First-principles data

According to WC, orthorhombic PtNiSi2 [Pmc21, orthorhombic] has a density of states within about 0.2 eV of the Fermi energy of 0.239 states/eV per atom.

According to DFT (PBEsol), In4B2N4AsP [Cm] has an incompressibility of 131 GPa.